r2SCAN+U gives monoclinic KPb2UCl8 (P2/m, no. 10) a site moments (U) of 2.72 μB. r²SCAN gives tetragonal BaIr2GeP (I4mm, no. 107) a nearest neighbours (Ir–P) of 2.32 Å, a nearest neighbours (Ir–Ge) of 2.48 Å and a nearest neighbours (Ba–P) of 3.43 Å. r²SCAN predicts that VRh3In2 (P4/mmm) has a largest spin moment within a sphere of 1.11 μB. r2SCAN+rVV10 gives monoclinic K2UPu2S6 (C2/m, no. 12) a magnetisation of 0.44 T. r²SCAN predicts that monoclinic KGdP2O7 (C2, no. 5) has a volume of 14.1 Å³/atom. r²SCAN gives orthorhombic Lu2PtSi (Amm2, no. 38) a mean interband ε2 from 800 to 2500 nm of 31. r2SCAN+rVV10 gives monoclinic La6P3TeS2 (C2/m, no. 12) a band centre from the Fermi level (filled shells, Te 5s) of -11.97 eV, an electrons per atom (filled shells, Te 5p) of 4.3, a band centre from the Fermi level (filled shells, Te 5p) of -3.72 eV, an electrons per atom (filled shells, S 3p) of 4.6 and a band centre from the Fermi level (filled shells, S 3p) of -4.26 eV. HSE gives orthorhombic K5O2Br (Cmcm, no. 63) a calculated least direct gap of 2.05 eV and a calculated band gap with spin-orbit coupling of 2.05 eV.